First-principles data

* molybdenum (110) (clean starting surface, added chlorine coverage 3.6 nm⁻²), recoil ejection of MoCl from the surface, kick along the outward normal to the group MoCl as a whole with ligands that it shared with its neighbours, which has 10 Mo-Mo and 2 Cl-Mo bonds to the surface and whose Mo lies 1.92 Å below the highest atom, 0.84 nm² cell at 0 K: r2SCAN (remark: this method missed its lab check on differences between elements' cohesive energies) frozen-atom removal energy (to take neutral MoCl far away with every atom frozen) 8.55 eV
* Si(110) surface capped with one H per outermost atom and then modified by adding HCl at an areal density of 2.4 nm⁻², recoil ejection of Cl from the surface, chlorine at a depth of 1.01 Å from the slab's highest atom, attached through 1 Cl–Si bond, recoiling perpendicularly outward, 0 K, 1.25 nm² cell: HSE06 on r2SCAN geometries (remark: the same calculation in r2SCAN missed its lab check on differences between elements' cohesive energies) frozen-atom removal energy (to take neutral Cl far away with every atom frozen) 4.56 eV